First-principles data

initially clean GaN(101̄0) with 1.0 adsorbed HBr molecules per nm², 0.99 nm² supercell by r²SCAN+rVV10 → ΔV_vac relative to the unmodified surface, referenced to the bulk-like potential in the slab interior 0.44 eV